First-principles data

## Ca$_{3}$Pd$_{4}$Ge$_{4}$ (space group Immm)
r²SCAN results
average QTAIM atomic volume of Ca: 14.1 Å³
average QTAIM atomic volume of Pd: 23.5 Å³
average QTAIM atomic volume of Ge: 21.9 Å³

## ErAsTe (space group Pnma)
r²SCAN results
average QTAIM atomic volume of Er: 15.9 Å³
average QTAIM atomic volume of As: 24.2 Å³
average QTAIM atomic volume of Te: 34.0 Å³

## Ba2AgAl3Sn4 (space group P-4m2)
r²SCAN results
average QTAIM atomic volume of Ba: 28.2 Å³
average QTAIM atomic volume of Ag: 24.4 Å³
average QTAIM atomic volume of Al: 16.7 Å³
average QTAIM atomic volume of Sn: 35.3 Å³

## C$_{10}$H$_{13}$CuN$_{3}$O$_{7}$ (space group P$\bar{1}$)
r2SCAN+rVV10 results
average QTAIM atomic volume of N: 13.1 Å³
average QTAIM atomic volume of H: 3.6 Å³
average QTAIM atomic volume of Cu: 10.5 Å³
average QTAIM atomic volume of C: 8.9 Å³
average QTAIM atomic volume of O: 17.2 Å³

## La2YHfAs4 (space group P2/m)
r2SCAN+rVV10 results
average QTAIM atomic volume of La: 22.3 Å³
average QTAIM atomic volume of Y: 15.4 Å³
average QTAIM atomic volume of Hf: 15.3 Å³
average QTAIM atomic volume of As: 31.4 Å³

## AgNb$_{3}$VS$_{8}$ (space group R3m)
r2SCAN+rVV10 results
average QTAIM atomic volume of Ag: 19.2 Å³
average QTAIM atomic volume of Nb: 12.7 Å³
average QTAIM atomic volume of V: 9.3 Å³
average QTAIM atomic volume of S: 21.9 Å³

## CoHPO$_{4}$·H$_{2}$O (space group R$\bar{3}$)
r2SCAN+U results
average QTAIM atomic volume of Co: 9.4 Å³
average QTAIM atomic volume of H: 1.7 Å³
average QTAIM atomic volume of P: 2.8 Å³
average QTAIM atomic volume of O: 15.0 Å³

## BaY2Si3O10 (space group P21/m)
r²SCAN results
average QTAIM atomic volume of Ba: 25.1 Å³
average QTAIM atomic volume of Y: 12.7 Å³
average QTAIM atomic volume of Si: 2.8 Å³
average QTAIM atomic volume of O: 15.9 Å³